Simulation summary

formula	case	theory	remark	tilt of the tails from the surface normal [degrees]
α-cristobalite SiO2(101) with 4.9 single silanols per nm²	ordered monolayer of the silanetriol C8H20O3Si (O-H* + R-Si(OH)3 → O-Si(OH)2R* + H2O, R = octyl), 2.45 molecules per nm², 1 per cell	rev-vdW-DF2	this kind of calculation missed its lab check; such tilts were far too large; the silanes aren't cross-linked	63
bare Co(0001)	ordered monolayer of the alkyne C6H10 (R-C≡CH → RCC* + ½ H2, R = butyl), 4.76 molecules per nm², 1 per cell	rev-vdW-DF2	this kind of calculation missed its lab check; such tilts were far too large	35
clean Cu(100)	ordered monolayer of the alkyne C6H10 (R-C≡CH → RCC* + ½ H2, R = butyl), 3.94 molecules per nm², 1 per cell	rev-vdW-DF2	this kind of calculation missed its lab check; such tilts were far too large	57
clean W(110)	ordered monolayer of the carboxylic acid C13H26O2 (R-COOH → RCOO* + ½ H2, R = dodecyl), 4.72 molecules per nm², 1 per cell	rev-vdW-DF2	this kind of calculation missed its lab check; such tilts were far too large	32
clean alpha-Al<sub>2</sub>O<sub>3</sub> (0001)	ordered monolayer of the thiol C11H25NS (R-SH → RS* + H*, R = 11-aminoundecyl, H* on a surface anion), 5.11 molecules per nm², 1 per cell	rev-vdW-DF2	this kind of calculation missed its lab check; such tilts were far too large	31
bare anatase TiO2(101)	ordered monolayer of the thiol C11H22S (R-SH → RS* + H*, R = undec-10-enyl, H* on a surface anion), 2.58 molecules per nm², 1 per cell	rev-vdW-DF2	this kind of calculation missed its lab check; such tilts were far too large; protons moved, so the layer isn't quite the equation's product	63
HfO<sub>2</sub>(001) (monoclinic, clean surface)	ordered monolayer of the carboxylic acid C13H26O2 (R-COOH → RCOO* + H*, R = dodecyl, H* on a surface anion), 3.79 molecules per nm², 1 per cell	rev-vdW-DF2	this kind of calculation missed its lab check; such tilts were far too large; includes a rearrangement of the surface	49
clean Ru(0001)	ordered monolayer of the phosphonic acid C11H26NO3P (R-PO(OH)2 → RPO3H* + ½ H2, R = 11-aminoundecyl), 3.17 molecules per nm², 1 per cell	rev-vdW-DF2	this kind of calculation missed its lab check; such tilts were far too large	54
clean (111) facet of Cu<sub>2</sub>O	ordered monolayer of C6H6O (R-OH → RO* + H*, R = phenyl, H* on a surface anion), 3.23 molecules per nm², 1 per cell	rev-vdW-DF2	this kind of calculation missed its lab check; such tilts were far too large; a non-stoichiometric surface may be more stable; includes a rearrangement of the surface	56
bare Mo(110)	ordered monolayer of the thiol C8H18S (R-SH → RS* + ½ H2, R = octyl), 3.58 molecules per nm², 1 per cell	rev-vdW-DF2	this kind of calculation missed its lab check; such tilts were far too large	51
WO<sub>3</sub>(001) (monoclinic, clean surface)	ordered monolayer of the phosphonic acid C12H27O3P (R-PO(OH)2 → RPO3H* + H*, R = dodecyl, H* on a surface anion), 1.84 molecules per nm², 1 per cell	rev-vdW-DF2	this kind of calculation missed its lab check; such tilts were far too large; protons moved, so the layer isn't quite the equation's product	70
clean Ag(111)	ordered monolayer of the thiol C12H10S (R-SH → RS* + ½ H2, R = biphenyl-4-yl), 3.47 molecules per nm², 1 per cell	rev-vdW-DF2	this kind of calculation missed its lab check; without the metal adatoms that real thiolates bind; such tilts were far too large	45
4H-SiC(0001), with one OH on each top Si atom	ordered monolayer of the silanetriol C18H40O3Si (O-H* + R-Si(OH)3 → O-Si(OH)2R* + H2O, R = octadecyl), 4.07 molecules per nm², 1 per cell	rev-vdW-DF2	this kind of calculation missed its lab check; on the hexagonally stacked one of this polytype's two terraces; such tilts were far too large; the silanes aren't cross-linked	45
β-Si<sub>3</sub>N<sub>4</sub>(0001) (6.0 OH/nm², 6.0 NH/nm²)	ordered monolayer of the aminosilane C15H35NSi (O-H* + R-SiMe2(NMe2) → O-SiMe2R* + HNMe2, R = undecyl), 2 molecules per nm², 1 per cell	rev-vdW-DF2	this kind of calculation missed its lab check; such tilts were far too large	67